First-principles data

At the SevenNet-0 (machine-learned potential) level, the (101) surface of CuAl5 (P4/mmm) (10.9 Å film) shows a surface energy γ of 0.67 J/m2.
According to PET-OMAD-S (machine-learned potential), the (110) surface of Hf2ZnIn (P4/mmm) (4.3 Å film) has a surface energy γ of 1.59 J/m2.
At the GGA-PBEsol level, Zn₅S₄Te (100) (I4̄, tetragonal) (13.0 Å thick) shows a surface energy γ of 0.92 J/m2.
According to r²SCAN, Ga₃CuBa (100) (I4mm, tetragonal) (8.8 Å thick) has a surface energy γ of 0.84 J/m2.
According to SevenNet-0 (machine-learned potential), the (001) surface of Au2Ag (I4/mmm) (6.1 Å film) has a surface energy γ of 0.72 J/m2.
According to PET-OMat-S (machine-learned potential), the (110) surface of SrAu2Ge2 (P4/nmm) (8.9 Å film) has a surface energy γ of 0.64 J/m2.
According to MEAM (force field), CuPd₂ (110) (I4/mmm, tetragonal) (9.6 Å thick) has a surface energy γ of 1.65 J/m2.
According to WC, ZrCs₂Cl₄Br₂ (110) (C2/m, monoclinic) (12.7 Å thick) (remark: doubtful: it includes the strain energy of another functional's geometry) has a surface energy γ of 0.08 J/m2.